Sc5S7 (101) surface in C2/m
functional: DFT (PBEsol)
E_surf: 0.65 J/m²

Ca3GeN3 in R-3, (01-12) surface
functional: DFT (r2SCAN)
E_surf: 1.02 J/m²

Zr3Mg (221) surface in Pm-3m
functional: DFT (r2SCAN)
E_surf: 1.64 J/m²

Mn2Si (110) surface in I4/mmm
functional: DFT (r2SCAN)
E_surf: 1.61 J/m²

CsAgCO3 in Ibca, (001) surface
functional: DFT (r2SCAN)
E_surf: 0.11 J/m²

Cr4Al3Mg4LuS16 (110) surface in P2/m
functional: DFT (r2SCAN)
E_surf: 0.68 J/m²

Zn3Nb3N (111) surface in Fd-3m
functional: r2SCAN+rVV10
E_surf: 2.43 J/m²

CoFe4SiB2 (114) surface in I4/mcm
functional: DFT (r2SCAN)
E_surf: 2.34 J/m²

BaGeAs2O8 (112) surface in C2/m
functional: DFT (r2SCAN)
E_surf: 0.74 J/m²

Nb2Ba4O9 (0001) surface in P6_3/m
functional: DFT (r2SCAN)
E_surf: 0.66 J/m²

Ti3Al5 in P4/mmm, (104) surface
functional: DFT (r2SCAN)
E_surf: 1.56 J/m²

BaAlBO3F2 (10-12) surface in P-62c
functional: r2SCAN+rVV10
E_surf: 0.93 J/m²

PrMg8Zn4 in I4/mmm, (101) surface
functional: DFT (r2SCAN)
E_surf: 0.95 J/m²

Pd20Na3P6 (331) surface in Fm-3m
functional: DFT (r2SCAN)
E_surf: 1.31 J/m²

Cs2LiSbCl6 in Fm-3m, (331) surface
functional: r2SCAN+rVV10
E_surf: 0.29 J/m²

V2CP MAX phase (10-10) surface
functional: DFT (r2SCAN)
E_surf: 1.85 J/m²

Ru5Fe11 (102) surface in P4/mmm
functional: DFT (r2SCAN)
E_surf: 2.72 J/m²

BeMgTe2 (103) surface in I-42d
functional: DFT (r2SCAN)
E_surf: 0.49 J/m²

InAcCa (10-10) surface in P6_3/mmc
functional: DFT (PBEsol)
E_surf: 0.87 J/m²

HfTi3N2 in Amm2, (001) surface
functional: DFT (r2SCAN)
E_surf: 2.46 J/m²

AlCa3As3 (100) surface in Pnma
functional: r2SCAN+rVV10
E_surf: 0.67 J/m²

Fe5Co4Ge in C2/m, (010) surface
functional: DFT (r2SCAN)
E_surf: 2.41 J/m²

Ir2Fe (001) surface in Immm
functional: DFT (r2SCAN)
E_surf: 2.70 J/m²

SmBr3 (010) surface in Cmcm
functional: r2SCAN+rVV10
E_surf: 0.13 J/m²